Q: What does r2SCAN+rVV10 give for bilayer WSSe along the AbA BcB → AbA CaC sliding path (bottom layer Se-W-S, top layer S-W-Se, read upward) (vertical pressure P$_{z}$ = 8 GPa, site labels in bottom-up order, uppercase anions) (remark: this method missed its lab check)?
A: The shear domain wall width (Frenkel-Kontorova model) is 2.23 nm.